First-principles data

At the HSE06 level, BiSb3SiTe3 (space group C2/m) (remark: without spin-orbit coupling) shows a calculated E$_{gap}$ of 0.00 eV. According to r²SCAN, YOsGe (space group Pnma) has a calculated E$_{gap}$ of 0.00 eV.